First-principles data

Calculations on YInSe2 (space group R-3m, rhombohedral) with r2SCAN+rVV10 yield a bulk modulus of 43 GPa. With DFT (r2SCAN), we obtain for Li2MgIn (space group Fm-3m) a ratio of the second-greatest to the greatest of the three principal plasma energies of 1, a plasmonic quality −ε1/ε2 at 350 nm of 1.58, a reflectance at 350 nm of 72 % and a contrast of the reflectance between polarisations at 350 nm of 0 points. Calculations on a (210)-oriented surface of YbMgGe (space group Pnma, orthorhombic) with DFT (r2SCAN) yield a work function of 3.79 eV. With r2SCAN+rVV10, Reuss's bound at 300 K, we obtain for monoclinic niobium ditelluride (space group C2/m, monoclinic) a Reuss bulk modulus at 300 K by r2SCAN of 32.2 GPa. With DFT (r2SCAN), we obtain for ScGeSi (space group Cmcm) a bulk modulus of 90 GPa. With DFT (r2SCAN), we obtain for NaAcS2 (space group R-3m, rhombohedral) (temperature: 300) a lattice thermal conductivity in its best direction at 300 K by the Boltzmann equation in r2SCAN of 2.48 W/(m K), a mean lattice thermal conductivity with one isotope of each element at 300 K by the Boltzmann equation in r2SCAN of 2.04 W/(m K), a share of the heat-carrying phonons' scattering that is by four-phonon collisions in r2SCAN at 300 K of 13.6 %, a free path beyond which half of the heat is carried at 300 K by the Boltzmann equation in r2SCAN of 16.6 nm, a lattice thermal conductivity along a at 300 K by the Boltzmann equation in r2SCAN of 2.48 W/(m K) and a lattice thermal conductivity along b at 300 K by the Boltzmann equation in r2SCAN of 2.48 W/(m K). Calculations on Mn4Co5Ga (space group P4/mmm, tetragonal) with DFT (r2SCAN) yield a largest atomic moment of 3.15 μB, a magnetisation of 0.00 T, a size of the spin polarisation at Fermi level of 0.00 % and a lead of parallel spins over the best other order of -6 meV per magnetic atom. With r2SCAN+rVV10, we obtain for Pt2ZnGa2 (space group P-3m1, trigonal) an energy of formation of -0.62 eV per atom. With r2SCAN with the gap of HSE06, with independent particles, we obtain for sodium tellurite (space group P2_1/c, monoclinic) a film's extinction coefficient k at 532 nm of 0.00 and a film's refractive index n at 532 nm of 1.89. With DFT (r2SCAN), we obtain for Nd3NiTe (space group P2_1/m, monoclinic) a mean ε2 of the transitions between bands from 800 to 2500 nm of 32.8, a mean absorption of a small sphere in water from 700 to 1350 nm of 6.4 μm² per μm³ and a mean absorption of a small sphere in water from 400 to 700 nm of 22.3 μm² per μm³. With DFT (r2SCAN), we obtain for a (221)-oriented surface of B2 nickel monosilicide (space group Pm-3m, cubic) (no spin) (remark: perhaps lowered by a distortion) a surface energy of 0.44 J/m². With Boltzmann equation in r2SCAN, with Sb's mass set to 58.9, we obtain for LiCoSbO4 (space group Imma) (temperature: 300, mass of: Sb, mass: 58.9) (remark: without scattering by spins) a mean lattice thermal conductivity at 300 K by the Boltzmann equation in r2SCAN, with one element's mass changed of 11.41 W/(m K), a lattice thermal conductivity in its best direction at 300 K by the Boltzmann equation in r2SCAN, with one element's mass changed of 14.24 W/(m K), a lattice thermal conductivity in its worst direction at 300 K by the Boltzmann equation in r2SCAN, with one element's mass changed of 9.70 W/(m K), a ratio of the best direction's lattice thermal conductivity to the worst's at 300 K by the Boltzmann equation in r2SCAN, with one element's mass changed of 1.47, a mean lattice thermal conductivity with one isotope of each element at 300 K by the Boltzmann equation in r2SCAN, with one element's mass changed of 11.48 W/(m K) and a lattice thermal conductivity along a at 300 K by the Boltzmann equation in r2SCAN, with one element's mass changed of 10.30 W/(m K).